- indium gallium zinc oxide (InGaZnO4) in P2/m, In antisite on the Zn site (In_Zn), Ga and Zn ordered in rows, charge +1, atom: In with 5 O at 2.05 to 2.25 Å, part of the defect: HSE06 ΔSCF on r²SCAN geometries (remark: such values missed their lab check, which had only other elements) core-level In 3d binding-energy shift (relative to the mean over In's sites in the perfect crystal) 0.74 eV